Calculations on Ag2ZnSiSe3S (space group Cm) (temperature: 900, bands: hse06, doping: 19) with Boltzmann transport at a constant relaxation time (r²SCAN's bands fitted to HSE06's, with spin-orbit coupling) yield a Seebeck coefficient at 900 K and an electron concentration of 10¹⁹ cm⁻³ in the constant relaxation time approximation of -225 μV/K, an electron conductivity effective mass at 900 K and a carrier concentration of 10¹⁹ cm⁻³ of 0.21 m₀, an n-type complexity factor Nv*K* at 900 K and n = 10¹⁹ cm⁻³ of 0.8, an n-type PF_max (900 K, τ = 10 fs) of 8.2 μW/(cm K²), a peak thermoelectric power factor (PF) for electrons along the most favorable axis at 900 K with a constant relaxation time of 10 fs of 8.8 μW/(cm K²) and a ratio of the maximum n-type power factor along the best axis to the worst-axis power factor at the same carrier concentration and 900 K of 1.2. With Boltzmann transport at a constant relaxation time (r²SCAN's bands fitted to HSE06's, with spin-orbit coupling), we obtain for InGa2Te3 (space group C2/m) (temperature: 900, bands: hse06, doping: 19) a Seebeck coefficient at 900 K and an electron concentration of 10¹⁹ cm⁻³ in the constant relaxation time approximation of -430 μV/K, an electron conductivity effective mass at 900 K and a carrier concentration of 10¹⁹ cm⁻³ of 0.49 m₀, an n-type complexity factor Nv*K* at 900 K and n = 10¹⁹ cm⁻³ of 2.6, an n-type PF_max (900 K, τ = 10 fs) of 47.4 μW/(cm K²), a peak thermoelectric power factor (PF) for electrons along the most favorable axis at 900 K with a constant relaxation time of 10 fs of 70.1 μW/(cm K²) and a ratio of the maximum n-type power factor along the best axis to the worst-axis power factor at the same carrier concentration and 900 K of 2.6. With Boltzmann transport at a constant relaxation time (r²SCAN's bands fitted to HSE06's, with spin-orbit coupling), we obtain for the barium copper chloride BaCuCl3 (space group P2_1/c) (temperature: 900, bands: hse06, doping: 19) a Seebeck coefficient at 900 K and an electron concentration of 10¹⁹ cm⁻³ in the constant relaxation time approximation of -394 μV/K, an electron conductivity effective mass at 900 K and a carrier concentration of 10¹⁹ cm⁻³ of 1.28 m₀, an n-type complexity factor Nv*K* at 900 K and n = 10¹⁹ cm⁻³ of 0.4, an n-type PF_max (900 K, τ = 10 fs) of 8.4 μW/(cm K²), a peak thermoelectric power factor (PF) for electrons along the most favorable axis at 900 K with a constant relaxation time of 10 fs of 10.1 μW/(cm K²) and a ratio of the maximum n-type power factor along the best axis to the worst-axis power factor at the same carrier concentration and 900 K of 1.9. Calculations on Cu2Al2SeS3 (space group C2) (temperature: 900, bands: hse06, doping: 19) with Boltzmann transport at a constant relaxation time (r²SCAN's bands fitted to HSE06's, with spin-orbit coupling) yield a Seebeck coefficient at 900 K and an electron concentration of 10¹⁹ cm⁻³ in the constant relaxation time approximation of -352 μV/K, an electron conductivity effective mass at 900 K and a carrier concentration of 10¹⁹ cm⁻³ of 0.37 m₀, an n-type complexity factor Nv*K* at 900 K and n = 10¹⁹ cm⁻³ of 1.6, an n-type PF_max (900 K, τ = 10 fs) of 38.8 μW/(cm K²), a peak thermoelectric power factor (PF) for electrons along the most favorable axis at 900 K with a constant relaxation time of 10 fs of 42.7 μW/(cm K²) and a ratio of the maximum n-type power factor along the best axis to the worst-axis power factor at the same carrier concentration and 900 K of 1.2.